DFT results

Crystal & Case & Method & Remark & min. I-Cu bond length (to surface) [Å] & Maximum I–Cu bond distance to the substrate [Å] & Vertical distance above the highest heavy atom of the adsorbate-free surface [Å] \\
\hline
clean Cu(111) surface & I atom (bonded to 3 Cu of the surface; one of 3 alike) of reacted InI3 (split into In (on Cu) and 3 × I (on Cu)), areal coverage of 1.14 per square nanometer & r2SCAN+rVV10 & other products may be lower & 2.69 & 2.70 & 2.3 \\